m-HfO2 (P21/c) with Si on 12.5% of cation sites, dopants filling adjacent cation planes in turn normal to the polar-phase b axis, no applied stress or strain, modeled with a Hf28Si4O64 cell; LDA (remark: not checked against measurements; the monoclinic phase is strongly distorted); smallest pseudocubic lattice constant 4.973 Å; intermediate pseudo-cubic cell parameter 5.035 Å; longest cell edge in the pseudocubic setting 5.258 Å
t-phase (P42/nmc) HfO2 with Gd and Sc dopants on 6.25% and 6.25% of the cation sites and compensating vacancies on 3.12% of the O sublattice, fully relaxed, single Hf28Gd2Sc2O62 SQS; r2SCAN (remark: not checked against measurements; the tetragonal cell is distorted, and is tetragonal only on average); smallest pseudocubic lattice constant 5.107 Å; intermediate pseudo-cubic cell parameter 5.111 Å; longest cell edge in the pseudocubic setting 5.145 Å
monoclinic (P21/c) HfO2 with Sc on 6.25% of the cation sites, compensating vacancies on 1.56% of the O sites and uncompensated vacancies on 1.56% of the O sites, stress-free, one quasi-random Hf30Sc2O62 cell; r2SCAN (remark: not checked against measurements); smallest pseudocubic lattice constant 5.117 Å; intermediate pseudo-cubic cell parameter 5.171 Å; longest cell edge in the pseudocubic setting 5.289 Å
Ca-doped antipolar orthorhombic Pbca ZrO2 with 3.12% Ca on the cation sites and 1.56% charge-compensating O vacancies on the O sites, fully relaxed, single Zr31CaO63 SQS; r²SCAN+rVV10 (remark: not checked against measurements); smallest pseudocubic lattice constant 5.036 Å; intermediate pseudo-cubic cell parameter 5.105 Å; longest cell edge in the pseudocubic setting 5.265 Å
ZrO2 with the monoclinic P21/c structure, Gd acceptors on 6.25% of the cation sublattice, O-site vacancies (1.56%) providing charge compensation, -1% biaxial strain relative to the polar phase's (001) plane, lowest-energy orientation for this phase, one Zr30Gd2O63 SQS cell; r2SCAN (remark: not checked against measurements); smallest pseudocubic lattice constant 5.048 Å; intermediate pseudo-cubic cell parameter 5.239 Å; longest cell edge in the pseudocubic setting 5.395 Å
HfO2, tetragonal, S.G. P42/nmc, cation sites 6.25% Mg and 12.5% Ta, fully relaxed, single Hf26Ta4Mg2O64 SQS; r2SCAN (remark: not checked against measurements; the tetragonal cell is distorted, and is tetragonal only on average); smallest pseudocubic lattice constant 5.035 Å; intermediate pseudo-cubic cell parameter 5.064 Å; longest cell edge in the pseudocubic setting 5.210 Å
monoclinic (P21/c) Hf0.5Zr0.5O2 with La on 12.5% of the cation sites and compensating vacancies on 3.12% of the O sites, clamped to the polar phase's (001) plane at -2% biaxial strain, in its own lowest orientation, one quasi-random Hf14Zr14La4O62 cell; r2SCAN (remark: not checked against measurements); smallest pseudocubic lattice constant 5.023 Å; intermediate pseudo-cubic cell parameter 5.202 Å; longest cell edge in the pseudocubic setting 5.457 Å
Nd-doped antipolar orthorhombic Pbca Hf0.5Zr0.5O2 with 12.5% Nd on the cation sites and 3.12% charge-compensating O vacancies on the O sites, fully relaxed, single Hf14Zr14Nd4O62 SQS; LDA (remark: not checked against measurements); smallest pseudocubic lattice constant 5.057 Å; intermediate pseudo-cubic cell parameter 5.103 Å; longest cell edge in the pseudocubic setting 5.195 Å
monoclinic (P21/c) ZrO2 with Se on 6.25% of the anion sites, no applied stress or strain, modeled with a Zr32O60Se4 cell; r²SCAN+rVV10 (remark: not checked against measurements); smallest pseudocubic lattice constant 5.227 Å; intermediate pseudo-cubic cell parameter 5.259 Å; longest cell edge in the pseudocubic setting 5.317 Å
P42/nmc tetragonal Hf0.5Zr0.5O2, Mg on 3.12% of cation sites, compensating O vacancies on 1.56% of O sites, fully relaxed, single Zr16Hf15MgO63 SQS; r2SCAN (remark: not checked against measurements); smallest pseudocubic lattice constant 5.078 Å; intermediate pseudo-cubic cell parameter 5.079 Å; longest cell edge in the pseudocubic setting 5.199 Å
antipolar Pbca phase of Hf0.5Zr0.5O2 with 6.25% Si substitution on the cation sublattice, +2% biaxial strain relative to the polar phase's (111) plane, lowest-energy orientation for this phase, one Hf15Zr15Si2O64 SQS cell; r²SCAN+rVV10 (remark: not checked against measurements); smallest pseudocubic lattice constant 5.063 Å; intermediate pseudo-cubic cell parameter 5.097 Å; longest cell edge in the pseudocubic setting 5.258 Å
P42/nmc tetragonal Hf0.5Zr0.5O2, Yb on 12.5% of cation sites, compensating O vacancies on 3.12% of O sites, fully relaxed, single Hf14Zr14Yb4O62 SQS; r2SCAN (remark: not checked against measurements); smallest pseudocubic lattice constant 5.111 Å; intermediate pseudo-cubic cell parameter 5.115 Å; longest cell edge in the pseudocubic setting 5.155 Å